DFT results

With BEEF-vdW, we obtain for the (10-10) surface of Au7Cu2 (space group P-62m) (20.0 Å film) (remark: doubtful: it includes the strain energy of another functional's geometry) a surface energy σ of 0.91 J/m^2.

Calculations on the (110) surface of Zr3Fe2Cu (space group P4/mmm) (4.4 Å film) with DFT (PBEsol) yield a surface energy σ of 1.73 J/m^2.

With DFT (r2SCAN), we obtain for the (100) surface of RhNiCu2 (space group I-4m2) (5.5 Å film) an electronic DOS in a window of about ±0.2 eV centered on the Fermi energy of 0.882 states/eV per atom, a spin polarization near EF of -69.94 % and a highest spin magnetic moment among all atomic sites of 1.006 Bohr magnetons.

With vdW-DF3-opt1, we obtain for Zr substituting for Ta (12-fold site) in Ta3B2 (space group P4/mbm) (1 in 24) (remark: doubtful: the average over energy may be far from the value at the Fermi level itself, and can even change the other way) an electronic DOS in a window of about ±0.4 eV centered on the Fermi energy of 0.320 states/eV per atom.

With rev-vdW-DF2, we obtain for the (11-20) surface of ScHf2N3 (space group P-3m1) (9.5 Å film) an electronic DOS in a window of about ±0.2 eV centered on the Fermi energy of 0.479 states/eV per atom.

With DFT (r2SCAN), we obtain for a (110)-oriented surface of orthorhombic B2 Co1 Fe2 Pt1 (space group Fmm2) (7.4 Å film) a calculated electronic band gap of 0.00 eV.

With DFT (PBEsol), we obtain for rhombohedral Ag3 As2 K3 (space group R-3m) a stiffness matrix element C44 of 12.44 GPa, a Poisson's ratio νH in the Hill approximation of 0.303, a longitudinal acoustic velocity (polycrystalline average) of 3.063 km/s, a S-wave velocity of the polycrystalline material of 1.627 km/s and a Debye temperature from elastic constants of 180.9 K.

With vdW-DF, we obtain for the Te_Se defect (site 3 of 3) in triclinic Nb2 S5 Se3 W2 (space group P1) (1 in 6) (remark: doubtful: it includes the strain energy of another functional's geometry) a substitution energy of 0.83 eV.